DFT results

[MS0] Mg2Ga2S5 (magnesium gallium sulfide), sheet, bilayer, 0° twist, S over deeper-lying S: ionization potential = 5.8 eV
[MGGAC] SnAt2, sheet, two layers, parallel, At over At: ionization potential = 5.6 eV
[PBEsol+D3(BJ)] SiS2, sheet: ionization potential = 6.3 eV
[mBEEF] BSe, sheet: ionization potential = 6.1 eV
[r2SCAN+D3(BJ)] Po3Bi2, sheet, bilayer, 180° twist, Po on top of Po: ionization potential = 4.8 eV
[vdW-DF-cx] ZrSeHI, sheet, bilayer, 180° twist, Se on top of I (remark: doubtful): ionization potential = 2.8 eV
[PBEsol+D3(BJ)] SrH2S2, sheet, two monolayers in the same orientation, hydrogen above sulfur: ionization potential = 5.2 eV
[rVV10] GeP, sheet: ionization potential = 5.9 eV